{"compound": "Zn2SbNi3O8", "space_group": "R-3m", "method": "DFT (PBEsol)", "remark": "not the ground state", "energy of formation [eV/atom]": -1.16}
{"compound": "strontium copper oxide (Sr3Cu2O5)", "space_group": "Cmmm", "method": "PBEsol+DMFT", "largest lasting moment of a d shell in the paramagnet [μB]": 0.248, "largest instantaneous moment of a d shell [μB]": 0.769, "mass enhancement of the quasiparticles": 1.978}
{"compound": "W2Re2S5Te3", "space_group": "P3m1", "system": "-1% isotropic strain within the (0001) plane", "method": "HSE06+D3(BJ)", "computed band gap [eV]": 0.00}
{"compound": "MgZn4Se4Te", "space_group": "Imm2", "system": "-3.6% isotropic strain within the (001) plane", "method": "DFT (PBEsol)", "volume [Å³/atom]": 23.5}
{"compound": "MoFeGa", "space_group": "Imm2", "system": "spins parallel", "method": "DFT (r2SCAN)", "remark": "doubtful", "volume [Å³/atom]": 13.7}
{"compound": "TiTaCo6 intermetallic", "space_group": "Fm-3m", "method": "PET-OMat-S (machine-learned potential)", "energy of formation [eV/atom]": -0.25}
{"compound": "antimony(III) chloride (SbCl3)", "space_group": "Ama2", "method": "PBEsol+D3(BJ)", "computed band gap [eV]": 2.53}
{"compound": "molybdenum copper oxide (MoCuO4)", "space_group": "Cmmm", "method": "DFT (r2SCAN)", "density [g/cm³]": 5.557, "mean distance to the nearest neighbour [Å]": 1.912, "lattice constant a [Å]": 6.326, "lattice constant c [Å]": 2.920, "mean distance from the Mo site to its 6 nearest neighbours [Å]": 1.919}
{"compound": "AlB4N5", "space_group": "I-4m2", "method": "DFT (LDA)", "remark": "doubtful: it includes the strain energy of another functional's geometry", "energy of formation [eV/atom]": -1.43}
{"compound": "trigonal Te", "space_group": "P3121", "method": "DFT (r2SCAN)", "lowest optical phonon at the zone centre (negative if imaginary) [cm⁻¹]": 82.21}
{"compound": "NdAgIn3", "space_group": "I4mm", "method": "PET-OMat-S (machine-learned potential)", "volume [Å³/atom]": 25.7}
{"compound": "cadmium aluminate (CdAl2O4)", "space_group": "P-42m", "system": "at the lattice parameters of CdGa2O4", "method": "DFT (PBEsol)", "bulk modulus [GPa]": 85}
{"compound": "LiHfIrSn intermetallic", "space_group": "F-43m", "method": "hybrid DFT (HSE06)", "volume [Å³/atom]": 16.4}
{"compound": "manganese aluminum germanide (MnAl6Ge2)", "space_group": "P-62m", "method": "r2SCAN+rVV10", "density of states within about 0.2 eV of the Fermi level [states/eV per atom]": 0.285}
{"compound": "Co5Pd4Ni", "space_group": "P3m1", "method": "PET-OMat-S (machine-learned potential)", "elastic constant C44 [GPa]": 58.63, "Poisson's ratio (Hill average)": 0.323, "longitudinal speed of sound in a polycrystal [km/s]": 5.198, "transverse speed of sound in a polycrystal [km/s]": 2.660, "elastic Debye temperature [K]": 378.6}
{"compound": "lithium disulfide (LiS)", "space_group": "P63/mmc", "method": "vdW-DF3-opt1", "hole mass (harmonic mean over directions) [m_e]": 0.881}
{"compound": "Ru2Mn intermetallic", "space_group": "P-3m1", "system": "at the lattice parameters of Fe2Mn", "method": "PBEsol+SOC", "density of states within about 0.2 eV of the Fermi level [states/eV per atom]": 1.277, "largest spin moment on one atom [μB]": 1.372, "largest orbital moment on one atom, in size [μB]": 0.018}
{"compound": "sodium silver hafnium sulfide (NaAg3HfS4)", "space_group": "P-43m", "method": "SOGGA11", "volume [Å³/atom]": 28.1}
{"compound": "Fe2CoPt3", "space_group": "Cmmm", "method": "DFT (PBEsol)", "net moment [μB/atom]": 1.46}
{"compound": "MgFePd6 intermetallic", "space_group": "Fmm2", "method": "DFT (r2SCAN)", "net moment [μB/atom]": 0.61}
{"compound": "C6H8N2O2", "space_group": "P21/c", "system": "under 4.5 GPa pressure", "method": "r2SCAN+D3(BJ)", "longest distance from C to its first shell of neighbours [Å]": 1.468, "change in volume [%]": -15.58}
{"compound": "MgC2", "space_group": "P42/mnm", "method": "mTASK", "remark": "doubtful", "hole mass (harmonic mean over directions) [m_e]": 1.350}
{"compound": "InCr4NiSe8", "space_group": "F-43m", "system": "+2.25% uniaxial strain along [001]", "method": "DFT (r2SCAN)", "density [g/cm³]": 5.617, "mean distance to the nearest neighbour [Å]": 2.505, "shortest distance from In to its first shell of neighbours [Å]": 2.564, "longest distance from In to its first shell of neighbours [Å]": 2.564, "mean transverse strain [%]": -0.840}
{"compound": "InBi", "space_group": "P4/mmm", "system": "at 1 GPa", "method": "DFT (LDA)", "remark": "doubtful", "mean Fermi velocity [10⁵ m/s]": 8.478}
{"compound": "Pt5PdS12", "space_group": "C2/m", "system": "+1.6% uniaxial strain along [100]", "method": "HSE06+D3(BJ)", "mean electron mass [m_e]": 0.34}
{"compound": "CsClF6", "space_group": "R-3m", "method": "AM05", "volume [Å³/atom]": 18.3}
{"compound": "D022 titanium trialuminide", "method": "mBEEF", "energy of formation [eV/atom]": -0.42, "expt.": "formation enthalpy = -149.6 kJ/mol, or -0.38763 eV/atom (from fcc Al and alpha-Ti)"}
{"compound": "Au9CuAg2 intermetallic", "space_group": "Cmmm", "method": "BLYP", "computed band gap [eV]": 0.00}
{"compound": "Zn4NiAuGa2 intermetallic", "space_group": "P4/mmm", "system": "at the lattice parameters of Zn4NiCuGa2", "method": "DFT (r2SCAN)", "density of states within about 0.2 eV of the Fermi level [states/eV per atom]": 0.323}
{"compound": "cesium potassium gold carbide (CsK2Au3C6)", "space_group": "C2/m", "method": "r2SCAN+rVV10", "hole mass (harmonic mean over directions) [m_e]": 0.730}
{"compound": "yttrium germanide (YGe3)", "space_group": "Cmcm", "system": "+2% biaxial strain parallel to (100), zero out-of-plane strain", "method": "DFT (r2SCAN)", "density of states within about 0.2 eV of the Fermi level [states/eV per atom]": 0.300, "energy relative to the unstrained cell [meV/atom]": 9.754, "mean in-plane stress, positive in tension [GPa]": 3.622}
{"compound": "CrCo8 intermetallic", "space_group": "I4/mmm", "method": "MEAM (force field)", "volume [Å³/atom]": 11.1}